First-principles data

NiOsP (Pnma) was studied in r²SCAN, where its density equals 13.02 g/cm3, its energy above the lowest-energy combination of other phases equals 226 meV atom⁻¹, its crystal binding energy relative to isolated atoms equals 5.57 eV atom⁻¹ and its DOS(EF) equals 0.76 per eV per atom. delafossite CuRhO2 (R-3m) (temperature: 300, doping: 21) was studied in r²SCAN, where its electron transport effective mass at 300 K and a carrier density of 10²¹ cm⁻³ equals 0.64 mₑ, its complexity factor Nv*K* for n-type doping of 10²¹ carriers/cm³ at 300 K equals 5.9, its peak thermoelectric power factor (PF) for electrons along the most favorable axis at 300 K with a constant relaxation time of 10 fs equals 21.7 μW/(cm K²), its hole conductivity effective mass at p = 10²¹ cm⁻³ and 300 K equals 2.38 mₑ, its p-type Fermi surface complexity factor Nv*K* (10²¹ cm⁻³, 300 K) equals 4.0 and its doping-optimized p-type power factor along the most favorable axis at 300 K for a 10 fs scattering time equals 35.0 μW/(cm K²). rhombohedral iridium trifluoride (IrF₃) (R3̄c) was studied in HSE06, where its calculated lowest direct bandgap equals 3.35 eV. trigonal MnIBr (P3m1) was studied in r²SCAN+rVV10, where its calculated energy band gap equals 2.57 eV.